According to DFT (PBEsol), the (110) surface of Ag3CuAl2 [P4mm] (6.4 Å film) has a surface energy of 1.10 J/m2.
According to DFT (PBEsol), the Mn$_{2}$CoZn (1 1 0) surface [F$\bar{4}$3m, No. 216] (6.0 Å film) (remark: doubtful) has a mean distance to the nearest neighbour of 2.363 Å, a distance between the film's outermost nuclei of 4.492 Å and a shortest distance between two atoms of 2.197 Å.
At the hybrid DFT (HSE06) level, N incorporated on the C sublattice (N$_{C}$) in HfZrCS [P$\bar{6}$m2, No. 187] (1 in 8) shows a density of states within about 0.4 eV of the Fermi level of 0.206 states/eV per atom.
According to r2SCAN+rVV10, Sn incorporated on the Mg sublattice (Sn$_{Mg}$) in MgZrCo$_{4}$ [F$\bar{4}$3m, No. 216] (1 in 4) (remark: doubtful: it includes the strain energy of another functional's geometry) has a substitution energy of -0.27 eV.
At the DFT (PBEsol) level, a neutral Ge-on-Pt antisite (Ge$_{Pt}$) (5-fold site) in La$_{2}$Pt$_{3}$AgGe$_{4}$ [P$\bar{4}$m2, No. 115] (30-atom cell) shows a density of states within about 0.4 eV of the Fermi level of 0.424 states/eV per atom.
At the r2SCAN+SOC level, Cu substituting for Pt in La6Ir2PtNi [R3] (1 in 4) shows a density of states within about 0.4 eV of the Fermi level of 0.772 states/eV per atom.
According to DFT (PBEsol), P incorporated on the S sublattice (P$_{S}$) in Al$_{2}$SSe$_{2}$ [I4$_{1}$md, No. 109] (1 in 6) has a substitution energy of 2.55 eV.
At the SOGGA level, GaTaO4 [C2/m] shows a volume of 12.5 Å³/atom.